compound  space group  theory  remark  result
SiGe (Ge fraction 0.96875)/SiGe (Ge fraction 0.1875), (001) orientation, at the in-plane lattice constant of Si0.75Ge0.25  -  HSE06+SOC  -  conduction-band edge of Si0.8125Ge0.1875 above that of Si0.03125Ge0.96875 -0.386 eV; valence-band edge of Si0.03125Ge0.96875 above that of Si0.8125Ge0.1875 0.790 eV; theoretical bandgap of Si0.03125Ge0.96875 0.603 eV; theoretical bandgap of Si0.8125Ge0.1875 1.01 eV
SrMg2As2(0001) [P-3m1]/AlInP2(100) [P-4m2] [zincblende (110)] junction  -  r2SCAN+rVV10 with HSE06 band edges  -  valence-band edge of SrMg2As2 above that of AlInP2 0.0960 eV; conduction-band edge of SrMg2As2 above that of AlInP2 -0.233 eV
Co6AlGe(112) slab  P4/mmm  DFT (r2SCAN)  -  surface energy per unit area 2.0 J m⁻²
P21/m Nb2Se3(10-1) on I23 Bi12GeO20(110), fit 2  -  r2SCAN+rVV10  this method failed a lab check: work of separation  interface separation energy 0.474 J m⁻²
β-Al0.75In0.5Ga0.75O3/β-Ga2O3 on β-In0.25Ga1.75O3(001)  -  a dielectric-dependent hybrid+SOC  -  conduction-band edge of β-Ga2O3 above that of β-Al0.75In0.5Ga0.75O3 -0.149 eV; theoretical bandgap of β-Al0.75In0.5Ga0.75O3 4.94 eV; theoretical bandgap of β-Ga2O3 4.80 eV
Fm-3m Pt(100) on Imma SiB3(100)  -  r2SCAN+rVV10 with HSE06 band edges  this method failed a lab check: a barrier's change between two metals on one substrate  n-SBH 1.07 eV; p-SBH 1.12 eV
cadmium tin phosphide (100) [I-42d] covered by rubidium hydride (100) [Fm-3m]  -  r2SCAN+rVV10  -  interface separation energy 0.672 J m⁻²; smallest cross-interface atomic separation 1.42 Å; interface dipole barrier -2.97 eV
1L bismuth selenide in contact with tantalum diselenide  -  r2SCAN+rVV10  -  unrelaxed work of adhesion 0.265 J m⁻²; vertical separation d_z at the interface 3.32 Å; work function Φ of the contact 5.61 eV; E_vac(with sheet) − E_vac(without sheet) -0.120 eV